DFT results

## Pb<sub>2</sub>ZnO<sub>3</sub> (space group #36), (100)-oriented surface
DFT-r2SCAN results
IP: 5.0 eV

## Co2OsGe4 (space group I41/a)
DFT-r2SCAN results
bulk modulus K: 174 GPa

## Sb<sub>2</sub>TeSe<sub>2</sub> (space group #160)
DFT-HSE06 results
calculated minimum vertical gap between the valence and conduction bands: 0.64 eV

## YOI (space group #62)
r2SCAN+rVV10 results
shear modulus of elasticity: 25 GPa
Young's modulus: 63 GPa

## SrCuAl3 (space group I4mm)
DFT-r2SCAN results
magnetic moment: 0.0 μB/atom

## Zr<sub>10</sub>Co<sub>9</sub>CuSn<sub>2</sub>Bi<sub>8</sub> (space group #81), temperature: 900, bands: hse06, carriers: electrons, doping: 19
r2SCAN's bands fitted to HSE06's (with spin-orbit coupling) results
HSE06 band gap of the underlying bands, including spin–orbit coupling: 1.09 eV

## SrMg<sub>2</sub>N<sub>2</sub> (space group #164)
DFT-HSE06 results
volume per atom: 14 Å3/atom

## BeAl3 (space group Pm-3m)
DFT-PBEsol results
bulk modulus K: 91 GPa

## AgZn<sub>2</sub>AlTe<sub>4</sub> (space group #121)
r2SCAN+rVV10 results
lattice thermal conductivity along the most conductive direction at 300 K (BTE, r2SCAN): 4.67 W/m-K

## LiBaBi (space group #62), temperature: 300, mass of: Li, mass: 23.0
Boltzmann equation in PET-MAD, on a structure that the potential relaxed and DFT didn't, with Li's mass set to 23 results
coherence fraction κ<sub>C</sub>/κ<sub>L</sub> at 300 K (MLIP, BTE, one element's mass changed): 6.21 %
Γ<sub>4ph</sub>/Γ<sub>total</sub> of heat-carrying modes (300 K, MLIP-based BTE, modified mass for one element): 12.0 %
mean free path Λ<sub>50</sub> at which the normalized cumulative κ<sub>lat</sub> reaches 0.5 (BTE with an ML potential, one element's mass modified, T = 300 K): 17.2 nm
lattice thermal conductivity along the a axis at 300 K from the Boltzmann transport equation using a machine learning interatomic potential, with the mass of one element altered: 1.26 W/m-K
MLIP-based phonon thermal conductivity in the b direction at 300 K from Boltzmann transport theory with one element's mass artificially altered: 1.60 W/m-K
phonon thermal conductivity in the c direction at 300 K from the Boltzmann transport equation using a machine-learned interatomic potential, with one element's mass altered: 1.09 W/m-K

## ZrNbO<sub>3</sub>N (space group #2)
DFT-r2SCAN results
ρ<sub>calc</sub>: 6.04 g cm⁻³
energy relative to the most stable decomposition products: 36 meV per atom
cohesive energy of the solid: 7.07 eV per atom

## ZrNb<sub>5</sub>C<sub>5</sub> (space group #12), (010)-oriented surface
DFT-r2SCAN results
surface formation energy: 1.8 J/m^2